NbWRu2O8 (Pmmm), neutral O vacancy (next to 2 Ru and 1 W), 36-atom cell
functional: DFT (LDA)
density of states within about 0.4 eV of the Fermi level: 0.604 states/eV per atom

La2Pd2Pb (P4/mbm, No. 127), Pb-site Sn (SnPb), 1 in 6
functional: r2SCAN+SOC
density of states within about 0.4 eV of the Fermi level: 0.556 states/eV per atom

Hf2AlGe4 (P-4m2, No. 115)
functional: DFT-r2SCAN
density of states within about 0.4 eV of the Fermi level: 0.261 states/eV per atom

IrCo2Cu2Al5 (C2/m, No. 12)
functional: DFT-r2SCAN
density of states within about 0.4 eV of the Fermi level: 0.448 states/eV per atom

La2Rh3PtP4 (C222, No. 21)
functional: DFT-HSE06
density of states within about 0.4 eV of the Fermi level: 0.377 states/eV per atom

Ti3ZnN (Pm-3m, No. 221), neutral Ti-on-Zn antisite defect (TiZn), 35-atom cell
functional: HSEsol
density of states within about 0.4 eV of the Fermi level: 0.480 states/eV per atom

Ta4RhCo (P4/mcc), Cu substituting for Co, 1 in 4
functional: HISS
density of states within about 0.4 eV of the Fermi level: 0.577 states/eV per atom

Ta4GaAlC2 (P-6m2, No. 187), C-site B (BC), 1 in 8
functional: DFT-r2SCAN
density of states within about 0.4 eV of the Fermi level: 0.304 states/eV per atom